Simulation summary

[r2SCAN+rVV10, with independent particles] Sc2Mg2Zn intermetallic (I4/mmm): thin-film extinction coefficient (k) at λ = 248 nm = 2.02, thin-film refractive index (n) at λ = 248 nm = 1.58